First-principles data

Within TPSS, ordered CdS0.6Te0.4 (Imm2) (remark: doubtful: it includes the strain energy of another functional's geometry) is found to have a formation energy per atom of -0.5 eV/atom.
TaWB (P4/mbm) was studied in PBEsol, where its average volume per atom equals 13 Å³/atom.